Calculated properties

Formula, Space group, Method, Result
La5In2Se2, "Cmce, No. 64", r2SCAN+rVV10, zz component of the In electric-field-gradient tensor in its principal axis system 6.30 ×10²¹ V/m²; quadrupole asymmetry parameter for indium 0.25; absolute value of eQV_zz/h at the indium nucleus 118 MHz; highest zero-field quadrupole resonance frequency of the In nuclei 19.5 MHz; zz component of the Se electric-field-gradient tensor in its principal axis system 3.77 ×10²¹ V/m²; quadrupole asymmetry parameter for selenium 0.84
La2NiRuO6, P21/c, r2SCAN+U, stiffness matrix element C46 1.5 GPa
AgAuZnAl, F-43m, r2SCAN, density of states at the Fermi level 0.18 per eV per atom
Tl2TiCl5, Pmmm, r2SCAN+U+rVV10 shifted to the HSE06 gap, long-wavelength index of refraction 1.94; high-frequency dielectric constant 3.77; n at 589 nm 2.00; birefringence Δn at long wavelengths 0.017; optical anisotropy Δn (589 nm) 0.018; energy at which direct absorption first reaches 1 per micrometre 4.12 eV
Ba2PtIn6, "P-3m1, No. 164", r2SCAN, electron occupation of the 5p subshell per barium atom 5.9; barycentre of the filled part of the Ba 5p band referenced to the Fermi energy -13.82 eV; electron occupation of the 5d subshell per platinum atom 9.0; barycentre of the filled part of the Pt 5d band referenced to the Fermi energy -3.26 eV; electron occupation of the 5s subshell per indium atom 1.3; barycentre of the filled part of the In 5s band referenced to the Fermi energy -5.17 eV
Cs2Pd2NpSe4, "C2/m, No. 12", r2SCAN+rVV10, magnetic moment at the Pd site -0.08 μB; magnetic moment at the Np site 3.17 μB
Hf3Ni7As4, C2/m, r2SCAN, interband ε2 averaged over 800–2500 nm 31
TiAlB4, "Immm, No. 71", r2SCAN, imaginary part of the interband dielectric function at 3 eV 15; imaginary part of the interband dielectric function at 5 eV 11